Relaxed structures from a DFT study of these cases:
- (tert-butylimido)tris(dimethylamido)tantalum adsorbed on a full inhibitor layer of (dimethylamino)trimethylsilane (bound by SiMe3(NMe2) → SiC5H14N* + ½ H2; 2.0 per nm²) on bare Mo(110)
- the reaction Ta(NtBu)(NMe2)3 → C10H26N4Ta* + H* (by C-H scission; Ta(NtBu)(NMe2)3 = (tert-butylimido)tris(dimethylamido)tantalum) at a full inhibitor layer of (dimethylamino)trimethylsilane (bound by SiMe3(NMe2) → SiC5H14N* + ½ H2; 2.0 per nm²) on bare Mo(110)
- the reaction Ta(NtBu)(NMe2)3 → Ta(NtBu)(NMe2)2* + NMe2* (Ta(NtBu)(NMe2)3 = (tert-butylimido)tris(dimethylamido)tantalum) at a full inhibitor layer of (dimethylamino)trimethylsilane (bound by SiMe3(NMe2) → SiC5H14N* + ½ H2; 2.0 per nm²) on bare Mo(110)
- the reaction [C5H14NSi]* + Ta(NtBu)(NMe2)3 → NMe2* + [C5H14NSi]Ta(NtBu)(NMe2)2* (Ta(NtBu)(NMe2)3 = (tert-butylimido)tris(dimethylamido)tantalum) at a full inhibitor layer of (dimethylamino)trimethylsilane (bound by SiMe3(NMe2) → SiC5H14N* + ½ H2; 2.0 per nm²) on bare Mo(110)
- (tert-butylimido)tris(dimethylamido)tantalum adsorbed on a full inhibitor layer of (dimethylamino)trimethylsilane (bound by SiMe3(NMe2) → SiC5H14N* + ½ H2; 2.0 per nm²), less one molecule per cell, on bare Mo(110)
- the reaction Ta(NtBu)(NMe2)3 → Ta(NtBu)(NMe2)2* + NMe2* (Ta(NtBu)(NMe2)3 = (tert-butylimido)tris(dimethylamido)tantalum) at a full inhibitor layer of (dimethylamino)trimethylsilane (bound by SiMe3(NMe2) → SiC5H14N* + ½ H2; 2.0 per nm²), less one molecule per cell, on bare Mo(110)

They can include metastable forms and reference structures, such as a clean host or a free molecule. Learned potentials proposed many of the starting structures, and made any amorphous part.

A slab (C25H69Mo88N7Si3Ta), relaxed in r2SCAN+rVV10 with the first 44 atoms held:
193
Lattice="12.9631 0 0 -6.1003 11.8623 0 0 0 30" pbc="T T F"
Mo 6.482 0 6
Mo 9.15 0.539 6
Mo 11.819 1.078 6
Mo 1.525 1.618 6
Mo 4.194 2.157 6
Mo 6.863 2.696 6
Mo 9.532 3.235 6
Mo -0.762 3.774 6
Mo 1.906 4.314 6
Mo 4.575 4.853 6
Mo 7.244 5.392 6
Mo -3.05 5.931 6
Mo -0.381 6.47 6
Mo 2.288 7.01 6
Mo 4.957 7.549 6
Mo 7.625 8.088 6
Mo -2.669 8.627 6
Mo 0 9.166 6
Mo 2.669 9.706 6
Mo 5.338 10.245 6
Mo -4.957 10.784 6
Mo -2.288 11.323 6
Mo 0 0 8.223
Mo 2.669 0.539 8.223
Mo 5.338 1.078 8.223
Mo 8.007 1.618 8.223
Mo 10.676 2.157 8.223
Mo 0.381 2.696 8.223
Mo 3.05 3.235 8.223
Mo 5.719 3.774 8.223
Mo 8.388 4.314 8.223
Mo -1.906 4.853 8.223
Mo 0.763 5.392 8.223
Mo 3.431 5.931 8.223
Mo 6.1 6.47 8.223
Mo 8.769 7.01 8.223
Mo -1.525 7.549 8.223
Mo 1.144 8.088 8.223
Mo 3.813 8.627 8.223
Mo 6.482 9.166 8.223
Mo -3.813 9.706 8.223
Mo -1.144 10.245 8.223
Mo 1.525 10.784 8.223
Mo 4.194 11.323 8.223
Mo -0.752 3.761 10.422
Mo 7.619 8.11 10.438
Mo 9.144 0.541 10.471
Mo 11.816 1.08 10.457
Mo 1.528 1.62 10.469
Mo 4.186 2.133 10.46
Mo 6.876 2.711 10.476
Mo 9.541 3.257 10.466
Mo 1.898 4.302 10.466
Mo 4.575 4.837 10.45
Mo 7.255 5.404 10.482
Mo 9.898 5.921 10.464
Mo -0.378 6.46 10.464
Mo 2.306 7.025 10.455
Mo 4.963 7.556 10.455
Mo -2.672 8.622 10.466
Mo 0.002 9.173 10.455
Mo 2.677 9.719 10.472
Mo 5.334 10.23 10.468
Mo -4.951 10.795 10.468
Mo -2.292 11.319 10.451
Mo 0.375 11.856 10.453
Mo 8.017 1.665 12.531
Mo 6.111 6.46 12.538
Mo 12.937 0.011 12.578
Mo 5.321 1.075 12.578
Mo 10.697 2.188 12.576
Mo 3.006 3.29 12.618
Mo 5.666 3.784 12.56
Mo -1.941 4.866 12.588
Mo 0.747 5.43 12.576
Mo 3.427 5.953 12.567
Mo 8.791 6.969 12.626
Mo -1.465 7.613 12.592
Mo 1.167 8.106 12.592
Mo 6.515 9.173 12.595
Mo -3.798 9.675 12.595
Mo -1.111 10.229 12.572
Mo 1.524 10.762 12.649
Mo 4.166 11.362 12.646
Mo 2.669 0.498 12.686
Mo 0.401 2.671 12.663
Mo 3.811 8.582 12.722
Mo 8.38 4.313 12.841
C 9.62 5.538 14.394
H -2.204 5.511 14.516
C 1.543 3.147 14.582
H 9.381 6.633 14.609
C 2.918 11.229 14.563
H 1.819 11.493 14.63
H 2.623 3.505 14.657
H 9.488 0.308 14.896
H 6.202 8.041 14.871
H 4.905 0.301 14.993
H 5.881 9.792 15.039
N 2.804 0.511 15.1
H 6.578 1.92 15.138
H 1.028 3.995 15.063
H 5.475 4.123 15.059
N 4.157 8.557 15.128
H 12.525 0.225 15.216
H 4.329 1.975 15.238
H 4.4 6.465 15.204
N 7.555 3.769 15.301
H -2.694 10.36 15.278
H -4.45 10.601 15.286
H 6.448 5.56 15.409
C 5.587 8.794 15.396
C 4.157 0.932 15.511
H 8.3 1.809 15.5
H 10.473 2.568 15.489
H 2.755 7.02 15.526
H 0.982 8.735 15.537
C 6.333 4.5 15.642
C -3.501 11.01 15.638
Si 1.571 1.685 15.726
C 7.394 2.374 15.709
H 0.456 6.56 15.734
C 3.806 7.242 15.701
H -1.118 8.37 15.742
Si 3.15 9.9 15.816
Si 9.048 4.561 15.861
C 0.004 0.739 16.078
H -0.802 5.382 16.081
H -2.516 7.408 16.217
C 10.263 3.228 16.336
H 12.21 1.432 16.45
C 1.524 9.196 16.367
H 5.825 8.727 16.468
H 4.309 0.806 16.592
H -1.75 3.673 16.639
C -0.104 6.085 16.555
C -1.643 7.942 16.61
H 6.082 4.391 16.71
H 0.897 10.015 16.738
H -3.482 11.007 16.738
H 7.165 2.287 16.783
H 4.016 7.208 16.783
H 0.205 0.005 16.865
H 0.612 5.495 17.141
H 8.087 6.499 17.126
H 4.909 11.146 17.102
H 9.894 2.625 17.171
H 1.625 8.465 17.173
H -2 8.758 17.237
C 4.005 10.584 17.34
C 2.138 2.261 17.431
H 3.014 2.913 17.388
C 8.677 5.611 17.368
N -0.781 7.068 17.377
H 9.614 5.948 17.822
H 3.309 11.272 17.83
H 1.322 2.839 17.877
H 2.358 1.435 18.114
H 8.13 5.04 18.125
H 4.262 9.811 18.069
H -1.247 10.848 18.293
H 2.956 5.408 18.671
H -0.882 4.395 18.823
H 3.567 7.776 19.112
H -2.747 10.33 19.08
C -1.797 10.845 19.238
H 1.421 4.807 19.31
Ta -0.271 7.175 19.298
H 4.095 0.018 19.524
C 2.218 5.538 19.477
N 1.698 6.891 19.513
H 10.492 4.22 19.564
H 0.92 10.903 19.616
C -1.422 4.479 19.773
C 2.736 7.846 19.831
H 2.344 8.862 19.8
N -0.686 8.795 19.898
N -1.305 5.813 20.329
C -0.977 10.133 20.322
H 2.706 5.268 20.425
H -1.017 3.716 20.452
C 0.339 10.891 20.541
H 3.16 7.666 20.83
H 6.251 0.06 20.85
H 0.932 10.397 21.313
H 9.819 5.764 21.365
C -2.076 5.96 21.544
H -2.712 9.553 21.483
C -1.776 10.096 21.629
H -1.973 6.971 21.934
H -2.01 11.107 21.973
H -1.74 5.254 22.316
H -1.201 9.589 22.406

A slab (C25H69Mo88N7Si3Ta), relaxed in r2SCAN+rVV10 with the first 44 atoms held:
193
Lattice="12.9631 0 0 -6.1003 11.8623 0 0 0 30" pbc="T T F"
Mo 6.482 0 6
Mo 9.15 0.539 6
Mo 11.819 1.078 6
Mo 1.525 1.618 6
Mo 4.194 2.157 6
Mo 6.863 2.696 6
Mo 9.532 3.235 6
Mo -0.762 3.774 6
Mo 1.906 4.314 6
Mo 4.575 4.853 6
Mo 7.244 5.392 6
Mo -3.05 5.931 6
Mo -0.381 6.47 6
Mo 2.288 7.01 6
Mo 4.957 7.549 6
Mo 7.625 8.088 6
Mo -2.669 8.627 6
Mo 0 9.166 6
Mo 2.669 9.706 6
Mo 5.338 10.245 6
Mo -4.957 10.784 6
Mo -2.288 11.323 6
Mo 0 0 8.223
Mo 2.669 0.539 8.223
Mo 5.338 1.078 8.223
Mo 8.007 1.618 8.223
Mo 10.676 2.157 8.223
Mo 0.381 2.696 8.223
Mo 3.05 3.235 8.223
Mo 5.719 3.774 8.223
Mo 8.388 4.314 8.223
Mo -1.906 4.853 8.223
Mo 0.763 5.392 8.223
Mo 3.431 5.931 8.223
Mo 6.1 6.47 8.223
Mo 8.769 7.01 8.223
Mo -1.525 7.549 8.223
Mo 1.144 8.088 8.223
Mo 3.813 8.627 8.223
Mo 6.482 9.166 8.223
Mo -3.813 9.706 8.223
Mo -1.144 10.245 8.223
Mo 1.525 10.784 8.223
Mo 4.194 11.323 8.223
Mo -0.755 3.771 10.432
Mo 7.615 8.102 10.449
Mo -0.002 9.173 10.447
Mo 5.34 10.22 10.449
Mo 6.49 0.007 10.465
Mo 9.144 0.547 10.452
Mo 11.827 1.091 10.453
Mo 1.534 1.627 10.469
Mo 4.194 2.14 10.473
Mo 6.862 2.707 10.466
Mo 9.532 3.242 10.474
Mo 1.901 4.307 10.467
Mo 4.579 4.843 10.459
Mo 7.245 5.397 10.473
Mo 9.902 5.926 10.463
Mo -0.381 6.459 10.466
Mo 2.308 7.028 10.459
Mo 4.958 7.544 10.458
Mo -2.682 8.62 10.465
Mo 2.678 9.715 10.468
Mo -4.948 10.797 10.463
Mo -2.289 11.319 10.453
Mo 12.953 0.018 12.577
Mo 5.329 1.075 12.597
Mo 8.048 1.611 12.613
Mo 10.742 2.213 12.581
Mo 3.024 3.303 12.62
Mo 5.718 3.766 12.603
Mo -1.942 4.881 12.616
Mo 0.745 5.434 12.574
Mo 3.438 5.97 12.58
Mo 6.085 6.465 12.574
Mo 8.786 6.979 12.631
Mo -1.473 7.611 12.598
Mo 1.162 8.114 12.574
Mo 6.485 9.166 12.573
Mo -3.815 9.666 12.596
Mo -1.121 10.227 12.555
Mo 1.534 10.766 12.635
Mo 4.208 11.389 12.556
Mo 2.66 0.485 12.683
Mo 0.425 2.677 12.672
Mo 8.38 4.286 12.687
Mo 3.771 8.64 12.76
C 9.371 5.389 14.413
C 2.7 11.683 14.368
H 9.924 0.067 14.458
C 1.591 3.123 14.586
H -2.472 5.318 14.613
H 9.161 6.494 14.617
H 2.675 3.462 14.672
H 8.361 0.751 14.804
H 4.873 0.174 14.957
H 12.537 0.205 15.137
N 2.778 0.452 15.074
H 4.351 1.868 15.132
H 1.081 3.969 15.066
N 3.705 8.958 15.186
H -2.788 10.279 15.232
H -1.139 7.963 15.344
H 5.721 8.331 15.264
H 0.465 9.237 15.332
H 5.5 10.084 15.314
H -4.532 10.586 15.319
H 0.353 6.179 15.432
H 6.522 6.173 15.38
C 4.147 0.845 15.456
H 9.701 2.305 15.494
H 3.824 6.876 15.512
H 2.177 7.509 15.466
H 5.146 5.09 15.612
C -3.554 10.962 15.625
Si 1.569 1.649 15.708
C 5.095 9.135 15.668
Si 2.65 10.365 15.689
N 7.027 4.184 15.835
C 3.189 7.715 15.811
C -0.058 0.784 15.993
Si 8.736 4.56 15.979
C 6.148 5.335 15.983
H -0.801 5.049 16.147
H -2.509 7.191 16.142
C 0.939 9.811 16.129
H 12.136 1.533 16.203
H 7.009 2.126 16.278
C 9.724 3.015 16.323
C -1.572 7.72 16.332
H 0.334 10.713 16.272
C -0.07 5.835 16.393
H 4.31 0.762 16.54
H 5.467 2.962 16.486
H 10.767 3.312 16.468
C 6.546 3.057 16.618
H -3.487 10.96 16.724
H -1.803 8.657 16.84
H 5.147 9.103 16.765
H 0.012 0.116 16.857
H 3.188 7.791 16.909
H 0.748 5.368 16.957
H 6.061 5.682 17.027
N -0.652 6.938 17.127
H 0.909 9.234 17.057
H 4.336 11.587 17.105
H 9.395 2.508 17.234
C 3.376 11.093 17.262
C 2.14 2.154 17.435
H 3.017 2.807 17.419
H 8.492 6.653 17.362
C 8.923 5.658 17.497
H 2.673 11.847 17.633
H 6.733 3.167 17.7
H 9.969 5.789 17.791
H 1.328 2.705 17.92
H 2.367 1.295 18.074
H 3.496 10.347 18.052
H -1.267 10.794 18.078
H 8.404 5.19 18.342
H 3.268 5.733 18.459
H -0.548 4.239 18.628
H 1.776 4.936 18.974
H 0.186 11.105 19.034
Ta -0.164 7.097 19.051
H 3.599 8.14 19.124
H -3.21 9.546 19.072
C -0.902 11.025 19.081
C 2.482 5.732 19.23
N 1.819 7.019 19.326
H 4.787 0.128 19.39
H 10.837 3.966 19.36
C -1.103 4.31 19.57
N -0.754 8.669 19.622
C 2.724 8.049 19.787
H 2.214 9.011 19.82
N -1.095 5.665 20.086
C -2.845 9.796 20.071
C -1.315 9.915 20.055
H 2.95 5.448 20.184
H -0.649 3.601 20.277
H -3.305 10.735 20.391
H 3.109 7.824 20.793
H -3.157 9.004 20.753
H 10.011 5.507 21.078
C -1.906 5.784 21.279
C -0.803 10.245 21.462
H 0.286 10.318 21.457
H -1.886 6.808 21.647
H -1.215 11.194 21.815
H -1.54 5.122 22.077
H -1.089 9.459 22.162

A slab (C15H42Mo88N3Si3), relaxed in r2SCAN+rVV10 with the first 44 atoms held:
151
Lattice="12.9631 0 0 -6.1003 11.8623 0 0 0 25" pbc="T T F"
Mo 6.482 0 6
Mo 9.15 0.539 6
Mo 11.819 1.078 6
Mo 1.525 1.618 6
Mo 4.194 2.157 6
Mo 6.863 2.696 6
Mo 9.532 3.235 6
Mo -0.762 3.774 6
Mo 1.906 4.314 6
Mo 4.575 4.853 6
Mo 7.244 5.392 6
Mo -3.05 5.931 6
Mo -0.381 6.47 6
Mo 2.288 7.01 6
Mo 4.957 7.549 6
Mo 7.625 8.088 6
Mo -2.669 8.627 6
Mo 0 9.166 6
Mo 2.669 9.706 6
Mo 5.338 10.245 6
Mo -4.957 10.784 6
Mo -2.288 11.323 6
Mo 0 0 8.223
Mo 2.669 0.539 8.223
Mo 5.338 1.078 8.223
Mo 8.007 1.618 8.223
Mo 10.676 2.157 8.223
Mo 0.381 2.696 8.223
Mo 3.05 3.235 8.223
Mo 5.719 3.774 8.223
Mo 8.388 4.314 8.223
Mo -1.906 4.853 8.223
Mo 0.763 5.392 8.223
Mo 3.431 5.931 8.223
Mo 6.1 6.47 8.223
Mo 8.769 7.01 8.223
Mo -1.525 7.549 8.223
Mo 1.144 8.088 8.223
Mo 3.813 8.627 8.223
Mo 6.482 9.166 8.223
Mo -3.813 9.706 8.223
Mo -1.144 10.245 8.223
Mo 1.525 10.784 8.223
Mo 4.194 11.323 8.223
Mo -0.751 3.768 10.428
Mo 7.614 8.106 10.447
Mo -0.003 9.173 10.449
Mo 6.483 0.005 10.464
Mo 9.144 0.543 10.462
Mo 11.823 1.086 10.453
Mo 1.532 1.624 10.467
Mo 4.192 2.137 10.469
Mo 6.868 2.704 10.472
Mo 9.536 3.244 10.471
Mo 1.903 4.304 10.462
Mo 4.577 4.844 10.452
Mo 7.248 5.401 10.471
Mo 9.904 5.927 10.457
Mo -0.379 6.457 10.464
Mo 2.305 7.027 10.461
Mo 4.959 7.547 10.451
Mo -2.681 8.624 10.462
Mo 2.673 9.715 10.466
Mo 5.337 10.223 10.458
Mo -4.949 10.8 10.467
Mo -2.289 11.321 10.453
Mo -0.01 0.022 12.581
Mo 5.331 1.076 12.59
Mo 8.044 1.638 12.614
Mo 10.72 2.204 12.579
Mo 3.018 3.301 12.608
Mo 5.707 3.79 12.589
Mo -1.933 4.885 12.613
Mo 0.742 5.426 12.582
Mo 3.441 5.964 12.572
Mo 6.101 6.455 12.57
Mo 8.791 6.984 12.629
Mo -1.476 7.61 12.585
Mo 1.153 8.111 12.581
Mo 6.489 9.16 12.577
Mo -3.806 9.676 12.594
Mo -1.122 10.232 12.568
Mo 1.539 10.759 12.644
Mo 4.191 11.386 12.577
Mo 2.662 0.5 12.697
Mo 0.412 2.678 12.661
Mo 8.392 4.292 12.689
Mo 3.787 8.615 12.734
C 9.413 5.395 14.376
C 2.69 11.484 14.461
C 1.554 3.195 14.567
H -2.414 5.361 14.556
H 9.2 6.505 14.578
H 3.808 11.713 14.559
H 2.642 3.52 14.653
H 8.368 0.529 14.933
H 4.91 0.376 14.996
H 1.054 4.052 15.049
H 12.571 0.199 15.12
N 2.8 0.556 15.097
N 3.791 8.784 15.143
H 4.318 2.04 15.235
H 5.613 4.501 15.248
H 5.867 8.376 15.157
H 0.555 8.622 15.3
H 5.458 10.098 15.267
H -2.694 10.406 15.313
H -4.448 10.645 15.334
H 4.163 6.722 15.395
H 2.45 7.156 15.424
C 4.149 0.997 15.506
H 6.712 2.187 15.456
C 5.165 9.1 15.597
Si 1.544 1.722 15.705
C 3.443 7.472 15.741
Si 2.608 10.068 15.681
C -3.497 11.064 15.665
H 10.149 2.545 15.777
C -0.047 0.788 15.979
Si 8.948 4.688 16.085
H 6.411 5.851 16.06
C 0.941 9.312 16.054
H 0.211 10.126 16.127
H 12.12 1.501 16.203
C 6.18 4.786 16.157
N 7.381 4.004 16.314
C 7.108 2.59 16.406
H -1.747 3.796 16.404
C 10.211 3.373 16.49
H 4.298 0.877 16.588
H 8.01 2.034 16.659
H 5.249 9.041 16.691
H 0.059 0.114 16.836
H 3.486 7.516 16.84
H -3.468 11.086 16.765
H 5.505 4.655 17.017
H 8.395 6.946 16.979
H 0.971 8.798 17.02
H 6.362 2.398 17.19
C 9.104 6.155 17.243
H -2.858 6.593 17.175
H 4.137 11.307 17.246
C 3.213 10.732 17.337
C 2.071 2.278 17.425
H 2.955 2.92 17.405
H 10.088 2.977 17.501
H 2.446 11.404 17.735
H 1.256 2.859 17.866
H 2.272 1.442 18.1
H 3.369 9.946 18.082
H 8.92 5.868 18.281

A slab (C25H69Mo88N7Si3Ta), relaxed in r2SCAN+rVV10 with the first 44 atoms held:
193
Lattice="12.9631 0 0 -6.1003 11.8623 0 0 0 30" pbc="T T F"
Mo 6.482 0 6
Mo 9.15 0.539 6
Mo 11.819 1.078 6
Mo 1.525 1.618 6
Mo 4.194 2.157 6
Mo 6.863 2.696 6
Mo 9.532 3.235 6
Mo -0.762 3.774 6
Mo 1.906 4.314 6
Mo 4.575 4.853 6
Mo 7.244 5.392 6
Mo -3.05 5.931 6
Mo -0.381 6.47 6
Mo 2.288 7.01 6
Mo 4.957 7.549 6
Mo 7.625 8.088 6
Mo -2.669 8.627 6
Mo 0 9.166 6
Mo 2.669 9.706 6
Mo 5.338 10.245 6
Mo -4.957 10.784 6
Mo -2.288 11.323 6
Mo 0 0 8.223
Mo 2.669 0.539 8.223
Mo 5.338 1.078 8.223
Mo 8.007 1.618 8.223
Mo 10.676 2.157 8.223
Mo 0.381 2.696 8.223
Mo 3.05 3.235 8.223
Mo 5.719 3.774 8.223
Mo 8.388 4.314 8.223
Mo -1.906 4.853 8.223
Mo 0.763 5.392 8.223
Mo 3.431 5.931 8.223
Mo 6.1 6.47 8.223
Mo 8.769 7.01 8.223
Mo -1.525 7.549 8.223
Mo 1.144 8.088 8.223
Mo 3.813 8.627 8.223
Mo 6.482 9.166 8.223
Mo -3.813 9.706 8.223
Mo -1.144 10.245 8.223
Mo 1.525 10.784 8.223
Mo 4.194 11.323 8.223
Mo 9.148 0.544 10.446
Mo 1.923 4.292 10.441
Mo 4.956 7.553 10.447
Mo -2.699 8.639 10.421
Mo -0.012 9.172 10.444
Mo 6.486 0.007 10.456
Mo 11.826 1.094 10.461
Mo 1.53 1.622 10.477
Mo 4.195 2.137 10.465
Mo 6.857 2.703 10.452
Mo 9.548 3.255 10.482
Mo -0.755 3.796 10.468
Mo 4.594 4.869 10.478
Mo 7.25 5.388 10.461
Mo -3.036 5.932 10.479
Mo -0.393 6.448 10.454
Mo 2.304 7.022 10.458
Mo 7.601 8.062 10.472
Mo 2.673 9.715 10.455
Mo 5.336 10.22 10.451
Mo -4.957 10.799 10.461
Mo -2.289 11.321 10.454
Mo -1.114 10.201 12.544
Mo 5.341 1.076 12.593
Mo 8.033 1.592 12.605
Mo 10.774 2.201 12.565
Mo 3.016 3.295 12.626
Mo 5.696 3.752 12.557
Mo 8.396 4.29 12.579
Mo 0.747 5.455 12.57
Mo 3.414 5.979 12.56
Mo 8.752 7.007 12.572
Mo -1.519 7.531 12.594
Mo 1.199 8.179 12.553
Mo 6.457 9.154 12.569
Mo -3.818 9.664 12.576
Mo 1.509 10.78 12.626
Mo 4.18 11.385 12.565
Mo 6.863 11.852 12.587
Mo 2.694 0.46 12.673
Mo 0.471 2.645 12.679
Mo 3.768 8.671 12.741
Mo -1.886 4.871 12.838
Mo 6.136 6.452 12.808
C -0.624 6.193 14.363
C 2.568 11.698 14.392
H -0.726 7.336 14.469
H 3.701 11.843 14.505
H 0.488 6.039 14.567
C 1.659 2.969 14.656
H 2.727 3.349 14.715
H 8.282 0.804 14.803
H 5.078 0.273 14.861
H 8.47 3.48 14.894
H 4.897 4.338 14.94
H 10.415 2.146 15
N 6.11 6.065 14.959
N 2.976 0.373 15.086
H 12.454 0.435 15.136
H 1.133 3.807 15.132
H 8.563 5.25 15.099
H 4.442 1.911 15.197
N 10.403 4.242 15.23
H 5.682 8.9 15.165
N 3.584 9.077 15.231
H -2.393 10.259 15.218
H -4.158 10.388 15.228
H 0.274 9.039 15.331
C 4.325 0.852 15.438
H 5.114 10.527 15.431
H -0.997 2.857 15.488
C 8.965 4.3 15.457
H 3.967 7.031 15.501
H 2.261 7.452 15.532
C 10.89 2.925 15.625
C 5.529 4.938 15.617
H -3.295 7.413 15.638
H 7.294 7.692 15.554
C -3.236 10.854 15.591
Si 1.706 1.474 15.745
C 4.924 9.488 15.689
Si 2.394 10.365 15.684
Si -1.589 5.616 15.816
C 3.252 7.78 15.848
C 6.721 6.837 15.925
C 0.125 0.515 16.029
H 6.293 4.274 16.066
C 0.729 9.633 16.124
H 0.041 10.458 16.337
H 4.835 5.274 16.44
C -2.693 6.979 16.443
H -5.757 11.369 16.383
H 4.55 0.69 16.503
H 8.702 4.161 16.519
H 7.464 6.242 16.577
H 10.634 2.691 16.673
H 5.935 7.306 16.656
H -3.222 10.825 16.694
H -0.461 1.012 16.81
H -2.053 7.778 16.833
H 5.035 9.359 16.778
H 0.238 4.336 16.99
H 3.288 7.838 16.951
H 0.818 9.032 17.037
C -0.523 5.069 17.263
H -3.346 6.65 17.258
C 2.966 11.094 17.337
H 3.902 11.651 17.257
C 2.269 1.911 17.501
H 3.224 2.44 17.507
H -0.007 5.95 17.658
H 2.195 11.788 17.689
H 7.353 2.647 17.843
H 1.529 2.559 17.979
H 2.376 1.02 18.129
H 5.708 3.247 18.059
H -1.124 4.648 18.076
H 3.09 10.33 18.113
H 3.909 4.347 18.237
H 2.617 5.545 18.193
H 7.034 9.983 18.159
Ta 6.256 6.152 18.313
H -3.696 8.859 18.284
C 6.688 3.183 18.537
C 3.46 5.171 18.792
H 9.23 3.876 18.922
N 7.215 4.498 18.864
N 4.423 6.226 19.062
N 7.091 7.485 19.103
C 6.943 9.898 19.243
H 6.575 2.57 19.441
H 2.948 7.701 19.355
C -3.809 8.744 19.362
C 8.489 4.393 19.55
H 5.882 9.86 19.493
H 3.059 4.756 19.725
H -3.268 7.846 19.668
C 7.673 8.642 19.733
H 7.375 10.794 19.695
H 8.871 5.383 19.79
C 3.823 7.274 19.866
H -3.355 9.608 19.854
H 4.539 8.071 20.048
H 8.389 3.817 20.479
H 3.479 6.877 20.83
C 7.521 8.492 21.251
H 6.468 8.412 21.526
H 8.035 7.594 21.596
H 7.95 9.358 21.76
